Computed values

Crystal	System	Theory	Unit cell dimension a [Å]	Mean nearest-neighbour (NN) spacing [Å]	Separation of the outermost nuclei along the surface normal [Å]	Interlayer separation d (center to center) [Å]
BSe	sheet, two layers, turned 180°, Se over Se	HSE06+D3	3.218	1.894	11.28	7.712